Computed values

| formula | case | functional | remark | result |
|---|---|---|---|---|
| reaction N2H4* → 2 NH2* on Ru(0001) precovered with 2.9 tmm per nm² | 1.02 nm² cell, tmm: trimethylenemethane | rev-vdW-DF2 | not checked against measurements | reaction energy (each species adsorbed separately) -1.73 eV |
| atomic Ge incorporated interstitially in silicon-rich a-SiN:H ([H] = 13 at.%) | mean over cells' lowest sites | r2SCAN | not checked against measurements; the glass is a bond-switching model; a charge between them is left out, as it didn't stay on the guest; inside a band | transition level above valence band (+4/+2) -0.69 eV |
| MgO | zinc-for-magnesium substitution (Zn_Mg), charge +1, spin 1/2, about D2h symmetry, nucleus: Zn with 6 O at 2.02 to 2.13 Å, part of the defect, 2.02 Å from the atom with the most spin | PBEsol on HSE06 geometries | not a gapped ground state in this method; the isotropic part lacks core polarization | isotropic ⁶⁷Zn hyperfine coupling a -27.3 MHz; axial ⁶⁷Zn hyperfine coupling b (A∥ = a + 2b) 13.2 MHz |
| rock salt ZnO with Li on 4.17% of the cation sites and Al on 4.17% of the cation sites | stress-free, one quasi-random Zn44Li2Al2O48 cell | r2SCAN | the same calculation in r2SCAN+rVV10 missed its lab check | energy relative to the wurtzite phase 182.8 meV per formula unit |